Computed values

[ωB97M-V//ωB97X-D3(BJ)] exchange reaction TaH(CH3O)4(g) + SiH4(g) → TaH2(CH3O)3(g) + SiH3OCH3(g): Eckart tunneling correction factor for the highest transition state at 100 °C = 1, Eckart tunneling correction factor for the highest transition state at 200 °C = 1, Eckart tunneling correction factor for the highest transition state at 300 °C = 1, Eckart tunneling correction factor for the highest transition state at 400 °C = 1
[ωB97M-V//ωB97X-D3(BJ)] the gas-phase protolysis SiH(CH3)3 + PH3 → CH3SiH(CH3)PH2 + CH4: Eckart tunneling correction factor for the highest transition state at 100 °C = 2.6, Eckart tunneling correction factor for the highest transition state at 200 °C = 1.7, Eckart tunneling correction factor for the highest transition state at 300 °C = 1.4, Eckart tunneling correction factor for the highest transition state at 400 °C = 1.3
[ωB97M-V//ωB97X-D3(BJ)] gas-phase protolysis Ru(Me-amd)2(CO)2 + HI → Ru(Me-amd)I(CO)2 + HMe-amd, HMe-amd: N,N'-dimethylacetamidine, Me-amd: N,N'-dimethylacetamidinate: Eckart tunneling correction factor for the highest transition state at 100 °C = 1, Eckart tunneling correction factor for the highest transition state at 200 °C = 1, Eckart tunneling correction factor for the highest transition state at 300 °C = 1, Eckart tunneling correction factor for the highest transition state at 400 °C = 1
[ωB97M-V//ωB97X-D3(BJ)] gas-phase protolysis Ni(CH2CHCH2)Cp + HBr → Ni(CH2CHCH2)Br + CpH: Eckart tunneling correction factor for the highest transition state at 100 °C = 1.4, Eckart tunneling correction factor for the highest transition state at 200 °C = 1.2, Eckart tunneling correction factor for the highest transition state at 300 °C = 1.1, Eckart tunneling correction factor for the highest transition state at 400 °C = 1.1
[ωB97M-V//ωB97X-D3(BJ)] exchange reaction SiH2I2(g) + Al(CH3)2Cl(g) → SiHClI2(g) + AlH(CH3)2(g): Eckart tunneling correction factor for the highest transition state at 100 °C = 1, Eckart tunneling correction factor for the highest transition state at 200 °C = 1, Eckart tunneling correction factor for the highest transition state at 300 °C = 1, Eckart tunneling correction factor for the highest transition state at 400 °C = 1
[ωB97M-V//ωB97X-D3(BJ)] gas-phase reaction Rh(C2H4)(acac) + HF → RhH(C2H4)(acac)F, acac: acetylacetonate: Eckart tunneling correction factor for the highest transition state at 100 °C = 2, Eckart tunneling correction factor for the highest transition state at 200 °C = 1.6, Eckart tunneling correction factor for the highest transition state at 300 °C = 1.4, Eckart tunneling correction factor for the highest transition state at 400 °C = 1.3
[ωB97M-V//ωB97X-D3(BJ)] oxidative addition reaction Ni(CO)3 + HF → NiHF(CO)3 in the gas phase: Eckart tunneling correction factor for the highest transition state at 100 °C = 1.4, Eckart tunneling correction factor for the highest transition state at 200 °C = 1.2, Eckart tunneling correction factor for the highest transition state at 300 °C = 1.2, Eckart tunneling correction factor for the highest transition state at 400 °C = 1.1
[ωB97M-V//ωB97X-D3(BJ)] gas-phase protolysis TaH3Cp2 + N2H4 → TaH2(NH2NH)Cp2 + H2: Eckart tunneling correction factor for the highest transition state at 100 °C = 1.1, Eckart tunneling correction factor for the highest transition state at 200 °C = 1, Eckart tunneling correction factor for the highest transition state at 300 °C = 1, Eckart tunneling correction factor for the highest transition state at 400 °C = 1
[ωB97M-V//ωB97X-D3(BJ)] gas-phase ligand exchange Pt(CH3)2(cod) + SiH3N(CH3)2 → Pt(N(CH3)2)(CH3)(cod) + SiH3CH3, cod: 1,5-cyclooctadiene: Eckart tunneling correction factor for the highest transition state at 100 °C = 1, Eckart tunneling correction factor for the highest transition state at 200 °C = 1, Eckart tunneling correction factor for the highest transition state at 300 °C = 1, Eckart tunneling correction factor for the highest transition state at 400 °C = 1
[ωB97M-V//ωB97X-D3(BJ)] the gas-phase protolysis B(CH3)2(NH2) + NH3 → B(CH3)(NH2)2 + CH4: Eckart tunneling correction factor for the highest transition state at 100 °C = 9, Eckart tunneling correction factor for the highest transition state at 200 °C = 3.1, Eckart tunneling correction factor for the highest transition state at 300 °C = 2, Eckart tunneling correction factor for the highest transition state at 400 °C = 1.6
[ωB97M-V//ωB97X-D3(BJ)] gas-phase protolysis Ru(MeCp)2 + N2H4 → Ru(NH2NH)(MeCp) + MeCpH, MeCpH: 1-methylcyclopentadiene: Eckart tunneling correction factor for the highest transition state at 100 °C = 1, Eckart tunneling correction factor for the highest transition state at 200 °C = 1, Eckart tunneling correction factor for the highest transition state at 300 °C = 1, Eckart tunneling correction factor for the highest transition state at 400 °C = 1
[ωB97M-V//ωB97X-D3(BJ)] the gas-phase abstraction Nb(CH3)3Cl2 + CH3 → Nb(CH2)(CH3)2Cl2 + CH4: Eckart tunneling correction factor for the highest transition state at 100 °C = 5.2, Eckart tunneling correction factor for the highest transition state at 200 °C = 2.7, Eckart tunneling correction factor for the highest transition state at 300 °C = 1.9, Eckart tunneling correction factor for the highest transition state at 400 °C = 1.6